Simulation summary

Task: estimate the r2SCAN+SOC result for Ag₂La₂SiZn (P3m1) (remark: doubtful: it includes the strain energy of another functional's geometry).
Answer: formation enthalpy -0.44 eV/atom